DFT results

DFT-LDA run on YGaPb [#189], (10-10) surface plane, 13.3 Å film finished: E_vac − E_F = 3.39 eV